Calculations on AmCl<sub>3</sub>Cs in P4/mbm with r2SCAN+rVV10 yield a formation energy of -2.47 eV/atom.
Calculations on BaInSn<sub>4</sub> in P6/mmm (wavelength: 800, thickness: 10) with PBEsol, for the best-conducting or the mean polarisation yield an energy of the lowest plasmon for the best-conducting or the mean polarisation of 11.54 eV.
With r²SCAN, we obtain for Al<sub>2</sub>Fe<sub>2</sub>Y in I4/mmm a calculated band gap of 0.00 eV.
With PBEsol, we obtain for Li2PtH2 in Immm a resistivity at 300 K of a square wire 8 nm wide, with spin-orbit coupling of 13.1 μΩ cm.
With r²SCAN, we obtain for Li<sub>2</sub>PS<sub>4</sub>Tm<sub>3</sub> in R3m a density of 5.23 g/cm³ and an energy above competing phases of 27 meV/atom.
Calculations on Ga<sub>7</sub>Li<sub>5</sub>Pd<sub>4</sub>Zn<sub>2</sub> in P-3m1 with a learned potential, at 300 K with vibrations, on a structure that the potential relaxed and DFT didn't yield a volume at 300 K with vibrations by a learned potential of 14.40 Å³ per atom.
Calculations on La<sub>2</sub>ThYb in P4/mmm with linear response in PBEsol yield an electron-phonon coupling λ of 0.86.
Calculations on Cl<sub>2</sub>N<sub>2</sub>NbTa in P2<sub>1</sub>/m with r2SCAN+rVV10 yield a volume of 17.4 Å³/atom.
In the lab, TlBr (Pm-3m) shows a formation enthalpy of -173 kJ/mol (298 K). Calculations on TlBr in Cmcm with rev-vdW-DF2 yield a formation energy of -0.85 eV/atom.
Experiment gives K2MoO4 (C2/m) a formation enthalpy of -1499 kJ/mol (monoclinic). Calculations on K<sub>2</sub>MoO<sub>4</sub> in C2/m with r²SCAN yield a formation energy of -2.28 eV/atom.
With r2SCAN+rVV10, we obtain for CaSb2S4 in R-3m an energy above competing phases of 87 meV/atom.
Calculations on BiI<sub>4</sub>NaO<sub>12</sub> in P2<sub>1</sub>2<sub>1</sub>2 with r2SCAN+rVV10 yield a static dielectric constant of 15.6.